First-principles data

Task: estimate the RPBE molecular dynamics result for one impact of a neutral 14 eV Ar atom on graphite cut parallel to the (0001) plane (angle to normal: 60°, impact parameters: 1.38 Å and 1.31 Å (two top-layer C atoms), slab temperature: 0 K) (remark: not checked against measurements; the slab relaxed to another structure in this functional; one trajectory, not a mean).
Answer: exit energy of the reflected Ar 9.62 eV and fraction of incident energy retained by the reflected Ar 68.7 %